DFT results

SnC2Si9 in P3 by GFN1-xTB (tight binding) -> compression modulus 114 GPa
trigonal Ni1 Pt1 Si1 in P3m1, no. 156 by PBE -> compression modulus 167 GPa
trigonal Ga2 In2 Se3 Te1 in P3m1, no. 156 by PBE+D3(BJ) -> compression modulus 27 GPa
rhombohedral O6 Sc2 Sn1 Zn1 in R3, no. 146 by SevenNet-0 (machine-learned potential) -> compression modulus 155 GPa
monoclinic Pb4 S5 Sn1 in C2/m, no. 12 by MACE-MPA-0 (machine-learned potential) -> compression modulus 50 GPa
orthorhombic B1 C7 Cs1 in Amm2, no. 38 by PBEsol -> compression modulus 99 GPa
tetragonal Al1 In1 P2 in P-4m2, no. 115 by PBEsol -> compression modulus 77 GPa
YSc4N5 in I4/mmm by PET-OMAD-S (machine-learned potential) -> compression modulus 191 GPa
cubic Fe1 Mn1 Pd1 Si1 in F-43m, no. 216 by PBEsol -> compression modulus 212 GPa
SrAgAu4 in Cmmm by PET-OMAD-S (machine-learned potential) -> compression modulus 100 GPa
monoclinic Mg2 N4 Si1 Sn1 in Pc, no. 7 by SevenNet-0 (machine-learned potential) -> compression modulus 142 GPa
monoclinic Ga2 S1 Te2 in Cc, no. 9 by PET-OMAD-S (machine-learned potential) -> compression modulus 25 GPa